Simulation summary

CuBO2 (I-42d) / HSE06 hybrid DFT / calculated band gap: 2.89 eV
BaGeTeS (Pmn21) / HSE06 hybrid DFT / calculated band gap: 1.27 eV
AlTi4N5 (P3m1), ISPIN = 1 / r2SCAN meta-GGA / calculated band gap: 0.00 eV
Cs2Ti2O5 (R-3m) / HSE06 hybrid DFT / calculated band gap: 4.78 eV